r2SCAN+rVV10 shifted to the HSE06 gap run on Bi2Hg3S2Cl8 in C2/m finished: principal refractive index at 589 nm (axis nearly normal to the ab plane) = 2.24, nb(589 nm) = 2.33, index of refraction at 3° to the a-axis for a wavelength of 589 nm = 2.34
r²SCAN run on Ac2TcO5 in I4/m finished: O 2p orbital occupancy per atom = 4.7, band center ε_2p − E_VBM of occupied O states = -2.72 eV